Na2MnSnCl6 (R3) / r2SCAN+U+rVV10 shifted to the HSE06 gap / refractive index extrapolated to infinite wavelength 1.87 / optical dielectric constant 3.51 / real part of the complex refractive index at 589 nm 1.93 / optical birefringence (λ → ∞) 0.003 / birefringence value (Δn) at λ = 589 nm 0.001 / Abbe number 20
SrEuCl<sub>2</sub>F<sub>2</sub> (No. 99) / r2SCAN shifted to the HSE06 gap / refractive index extrapolated to infinite wavelength 1.70 / optical dielectric constant 2.90 / real part of the complex refractive index at 589 nm 1.73 / optical birefringence (λ → ∞) 0.027 / birefringence value (Δn) at λ = 589 nm 0.032 / Abbe number 38